the TiMoN2(10-10) surface in P-3m1, No. 164 (7.4 Å thin film) was studied in r2SCAN, where its N(E) within ~0.2 eV of EF equals 0.567 states/eV per atom. A neutral vacant tellurium site (site 5 of 6) in ordered W0.25Mo0.75S0.5Te1.5 in Cm, No. 8 (24 atoms per supercell, pure elements as reference) was studied in revTPSS (remark: doubtful: it includes the strain energy of another functional's geometry), where its E_f equals 2.98 eV. A (010) film of WPt2 (about 8 Å thick, with Ir for the outermost Pt) was studied in MS0, where its N(E) within ~0.2 eV of EF equals 1.129 states/eV per atom. Ruthenium incorporated on the magnesium sublattice in chalcopyrite magnesium germanium diarsenide (substituted fraction x = 1/10) was studied in r2SCAN, where its a-axis length equals 5.926 Å, its unit cell dimension c equals 11.15 Å, its mean dopant–neighbour distance over the 4 closest atoms equals 2.376 Å and its volume change per atom equals -0.725 %.